DFT results

formula; symmetry; system; method; remark; ionisation energy [eV]
Si3C; R3m; (11-20) surface, 3.4 Å film; PBEsol; -; 4.95
tantalum pentoxide(010); Cmmm; thickness t = 12.9 Å; r²SCAN; -; 5.84
SiSn(010); Amm2; 6.4 Å layer with hydrogen surface passivation; r2SCAN+D3(BJ); -; 4.46
brucite H₂MgO₂; P-3m1; two-dimensional crystal, number of layers: 1; vdW-DF-cx; -; 4.52
InCr₃O₄Cl₄; Pmm2; two-dimensional crystal, 2-layer stack; LDA+U; doubtful; 6.22
Pb₆S₃SeTe₂(100); C2/m; thickness t = 13.2 Å; HSE06; -; 5.00
SnGeO4; -; (100) film, about 10 Å thick ({110} on the underlying tetragonal axes); LDA; -; 8.06
HfZrTiSe₆; R3; two-dimensional crystal, number of layers: 1; PBE+D3(BJ); -; 5.26